tetragonal Pd2AgGa (space group P4/mmm) / PET-OMat-S (machine-learned potential) / ΔHf: -0.44 eV atom⁻¹